Simulation summary

When an O atom (bonded to 1 Ga and 2 Zn; 2.83 Å from the defect) at an O vacancy holding one H (charge +1; as H on metal; the missing O was bonded to 3 Ga; nearest metals Ga at 1.8 Å, Ga at 1.8 Å, Ga at 3.3 Å, Ga at 3.4 Å and Ga at 3.4 Å) in amorphous phase of In-Ga-Zn-O with 1:3:2 cation stoichiometry is calculated with LAK on r²SCAN geometries (remark: such values missed their lab check; a learned potential made the glass), the ¹⁷O quadrupole coupling C_Q (eQV_zz/h) is 3.05 MHz.
We ran LAK on r²SCAN geometries on an O atom (bonded to 2 Ga and 1 Zn; 3.32 Å from the defect) at interstitial H (charge +1; as a hydroxyl; nearest metals Ga at 2.5 Å, Zn at 2.6 Å, Ga at 3.2 Å, Zn at 3.3 Å and Ga at 3.3 Å) in amorphous Ga-Zn oxide (Ga:Zn = 2:1) (remark: such values missed their lab check; a learned potential made the glass; includes a lasting rearrangement of the glass) and found that its ¹⁷O quadrupole coupling C_Q (eQV_zz/h) is 3.85 MHz.
We ran HSE06 on r²SCAN geometries on an O atom (bonded to 2 In and 1 Zn; to 2 In and 2 Zn without the defect; 3.86 Å from the defect) at an O vacancy (charge +2; the missing O was bonded to 2 In and 1 Zn; nearest metals In at 2.1 Å, Zn at 2.2 Å, In at 2.3 Å, Zn at 2.6 Å and Zn at 3.2 Å) in non-crystalline In-Zn oxide of metal composition In:Zn = 1:2 (remark: such values missed their lab check; a learned potential made the glass) and found that its ¹⁷O quadrupole coupling C_Q (eQV_zz/h) is 4.49 MHz.
When an O atom (bonded to 4 Zn; 3.52 Å from the defect) at an O vacancy (charge +2; the missing O was bonded to 1 In and 3 Zn; nearest metals Zn at 1.9 Å, Zn at 2.3 Å, Zn at 2.4 Å, In at 2.5 Å and In at 3.3 Å) in non-crystalline In-Zn oxide of metal composition In:Zn = 2:1 is calculated with LAK on r²SCAN geometries (remark: such values missed their lab check; a learned potential made the glass), the ¹⁷O quadrupole coupling C_Q (eQV_zz/h) is 2.56 MHz.